LaBiFe2O6 [R32] | AM05+U (remark: doubtful: the cell and its end members may not have kept one structure) | mixing energy relative to LaFeO₃ and BiFeO₃ in the R3̄c structure -1.541 meV atom⁻¹